{"compound": "Hg2MnZnS2Se2", "space_group": "Cm, monoclinic", "method": "optB88-vdW", "remark": "not the ground state; doubtful: it includes the strain energy of another functional's geometry", "excess enthalpy over a mechanical mixture of Cm HgZnSSe and Cm HgMnSSe [meV per atom]": -8.751}